formula  space group  system  experimental value  theory  result
Ge3Te4  R-3m  -  -  HSE06 with spin-orbit coupling  signed inversion gap at the HSE06 level (positive if normal, negative if inverted) -0.34 eV; HSE06+SOC band gap 0.00 eV; topologically nontrivial band gap calculated with HSE06 0.00 eV
CaGe2  P63mc  -  -  r2SCAN meta-GGA  spin polarization of the current (negative for minority spin) 0.00 %; lowest plasma frequency ω_p along any direction 1.42 eV; largest principal plasma frequency 1.53 eV; resistivity–MFP product 112.1 10⁻¹⁶ Ω m²; best-axis ρλ product 102.1 10⁻¹⁶ Ω m²; worst-axis ρλ product 139.4 10⁻¹⁶ Ω m²
bcc Fe  -  -  ordered moment 2.2 μB (bcc, for Fe, 0 K, neutron diffraction), saturation magnetisation 2.202 T  r²SCAN+rVV10  largest atom-resolved magnetic moment 2.80 Bohr magnetons; saturation magnetization 2.65 T; modulus of the electron spin polarization P(E_F) 65 %; min(E_non-FM) − E_FM 355 meV per magnetic atom
ThCo2B2  I4/mmm  (105) surface, no spin  -  r2SCAN meta-GGA  γ_surf 2.21 J/m²
GaSc₃N  Pm3̄m  -  -  r2SCAN meta-GGA  modulus of rigidity (G) 95 GPa; Young's modulus of elasticity 225 GPa
α-PrB₃O₆  -  -  -  r²SCAN+rVV10  K_0 141 GPa
ZnSe  P6₂22  -  ZnSe (F-43m): formation enthalpy -39.9 kcal/mol  HSE06+D3  E_f -0.69 eV per atom
Sr₄AsI₅  C2/m  -  -  HSE06 hybrid DFT  atomic volume 43.0 Å3/atom
Cr₄CdSe₈  F4̄3m  -  -  r2SCAN meta-GGA  magnetic moment 0.77 μB per atom
Ti3ON  R3c  (11-26) surface  -  r2SCAN meta-GGA  γ_surf 2.20 J/m²
Tl₃Hg₃Ba₂  P6̄m2  -  -  Meep, on r²SCAN  dense-line contrast of the mask 95.3 %; mask's best-focus shift between two pitches 18.9 nm
Sn₄PdCo  P4/mmm  -  -  r2SCAN meta-GGA  atomic volume 20.9 Å3/atom